First-principles data

* V2GaS4 [I41/amd], +2% uniaxial strain along [110]: PET-OMat-S (machine-learned potential) volume 18.7 Å³/atom